## Ba3Cs (Fm-3m, cubic)
DFT-PBE results
volume: 60.6 Å³/atom

## MgHg2 (I4/mmm), (101) surface, 10.5 Å film
DFT-PBE results
remark: doubtful: it includes the strain energy of another functional's geometry
surface energy: 0.44 J/m2

## NZr (P6_3/mmc, hexagonal), neutral O_i, supercell size: 36 atoms
DFT (LDA) results
density of states within about 0.4 eV of the Fermi level: 0.267 states/eV per atom

## MoS4Se2W2 (Cm, monoclinic)
PET-MAD-S 1.6+D3(BJ) (machine-learned potential) results
bulk modulus: 54 GPa